A loss peak (mostly the umbrella of CH3 bonded to Si) in the infrared difference spectrum (after less before, reacting groups only, field normal to the surface, 20 cm-1 line width) of the step O-SiMe3* + AlCl3 → O-AlCl2* + SiMe3Cl (earlier: SiMe3(NMe2) binds at O-H and loses NMe2 as HNMe2) on α-cristobalite SiO2(101) with a single-silanol density of 4.9 nm⁻² (1.6 nm² cell) was studied in r2SCAN+rVV10 (remark: such values missed their lab check in r2SCAN+rVV10; the product may have lower forms), where its harmonic frequency equals 1284 1/cm.